DFT results

Within r2SCAN+U, Mg3FeAl12Si4O36B4 (Pm) is found to have a mean Bader charge (Mg) of 1.77 e, a mean Bader charge (Fe) of 1.49 e, a mean Bader charge (Al) of 2.59 e, a mean Bader charge (Si) of 3.33 e, a mean Bader charge (B) of 2.43 e and a mean Bader charge (O) of -1.69 e.
Within r2SCAN, AgRu5Y6 (Immm) is found to have a mean Bader charge (Y) of 1.52 e, a mean Bader charge (Ru) of -1.60 e and a mean Bader charge (Ag) of -1.11 e.
Within r2SCAN, Ag2ScInS4 (I-4) is found to have a mean Bader charge (Ag) of 0.44 e, a mean Bader charge (Sc) of 1.84 e, a mean Bader charge (In) of 1.36 e and a mean Bader charge (S) of -1.02 e.
Within r2SCAN, C15 V2Ta is found to have a mean Bader charge (Ta) of 0.20 e and a mean Bader charge (V) of -0.10 e.
TaTiTe4 (P-3m1) was studied in r2SCAN+rVV10, where its mean Bader charge (Ti) equals 1.47 e, its mean Bader charge (Ta) equals 1.32 e and its mean Bader charge (Te) equals -0.70 e.
RhSr3Sb3 (C2/m) was studied in r2SCAN+rVV10, where its mean Bader charge (Sr) equals 1.37 e, its mean Bader charge (Rh) equals -0.92 e and its mean Bader charge (Sb) equals -1.06 e.
Mg6La2Ge3 (P-62m) was studied in r2SCAN, where its mean Bader charge (La) equals 1.40 e and its mean Bader charge (Ge) equals -2.81 e.
Within r2SCAN, V5Ru6Pt (Immm) is found to have a mean Bader charge (V) of 1.16 e, a mean Bader charge (Ru) of -0.81 e and a mean Bader charge (Pt) of -0.93 e.
Ir3RhTi4 (I4/mmm) was studied in r2SCAN, where its mean Bader charge (Ti) equals 1.52 e, its mean Bader charge (Rh) equals -1.15 e and its mean Bader charge (Ir) equals -1.64 e.
Sn2PdSc (P4/mmm) was studied in r2SCAN, where its mean Bader charge (Sc) equals 1.46 e, its mean Bader charge (Pd) equals -0.80 e and its mean Bader charge (Sn) equals -0.33 e.
NiPt2Cu (R-3m) was studied in r2SCAN, where its mean Bader charge (Ni) equals 0.42 e, its mean Bader charge (Pt) equals -0.36 e and its mean Bader charge (Cu) equals 0.31 e.
Within r2SCAN, Zr3Ni8Cu (R3m) is found to have a mean Bader charge (Zr) of 1.55 e, a mean Bader charge (Ni) of -0.56 e and a mean Bader charge (Cu) of -0.19 e.
Within r2SCAN, Pt7ScBa2As3 (I-4m2) is found to have a mean Bader charge (Ba) of 1.31 e, a mean Bader charge (Sc) of 1.76 e, a mean Bader charge (Pt) of -0.59 e and a mean Bader charge (As) of -0.08 e.
AgMg5Ca6 (Cmmm) was studied in r2SCAN, where its mean Bader charge (Ca) equals 1.22 e, its mean Bader charge (Mg) equals -1.10 e and its mean Bader charge (Ag) equals -1.81 e.
Within r2SCAN+rVV10, SnAc2I2 (R-3m) is found to have a mean Bader charge (Ac) of 1.78 e, a mean Bader charge (Sn) of -2.06 e and a mean Bader charge (I) of -0.75 e.
Y4PTe2S (P2/m) was studied in r2SCAN+rVV10, where its mean Bader charge (Y) equals 1.70 e, its mean Bader charge (P) equals -2.19 e, its mean Bader charge (Te) equals -1.43 e and its mean Bader charge (S) equals -1.76 e.
Within r2SCAN, Ni9Ti2Sc (P4/mmm) is found to have a mean Bader charge (Sc) of 1.50 e, a mean Bader charge (Ti) of 1.45 e and a mean Bader charge (Ni) of -0.49 e.
Within r2SCAN, Sn3RhLa (P2/m) is found to have a mean Bader charge (La) of 1.53 e, a mean Bader charge (Rh) of -1.12 e and a mean Bader charge (Sn) of -0.14 e.
Within r2SCAN, SnCrSeF2 (P4/mmm) is found to have a mean Bader charge (Cr) of 1.58 e, a mean Bader charge (Sn) of 1.00 e, a mean Bader charge (Se) of -0.96 e and a mean Bader charge (F) of -0.81 e.
Within r2SCAN+rVV10, TaS4I (C2/c) is found to have a mean Bader charge (Ta) of 1.94 e, a mean Bader charge (S) of -0.45 e and a mean Bader charge (I) of -0.13 e.
Within r2SCAN+rVV10, Ba3Au4Bi4 (Immm) is found to have a mean Bader charge (Ba) of 1.33 e, a mean Bader charge (Au) of -0.77 e and a mean Bader charge (Bi) of -0.23 e.
Within r2SCAN+rVV10, C14H10Br2Cu2N4 (C2/c) is found to have a mean Bader charge (Cu) of 0.66 e, a mean Bader charge (C) of 0.30 e, a mean Bader charge (N) of -1.29 e, a mean Bader charge (H) of 0.09 e and a mean Bader charge (Br) of -0.59 e.
Ag4Au4In (I4/mmm) was studied in r2SCAN, where its mean Bader charge (Ag) equals 0.14 e, its mean Bader charge (Au) equals -0.34 e and its mean Bader charge (In) equals 0.81 e.
Zr6FeSb2 (P-62m) was studied in r2SCAN, where its mean Bader charge (Zr) equals 0.97 e, its mean Bader charge (Fe) equals -2.13 e and its mean Bader charge (Sb) equals -1.84 e.